Within r2SCAN, Ti4Pt4Sn3Si (Pmm2) (remark: doubtful) is found to have an effective mass of electrons of 0.62 m_e.
ZrRhAs (F-43m) was studied in RPA@r2SCAN, where its ΔEf equals -1.08 eV atom⁻¹.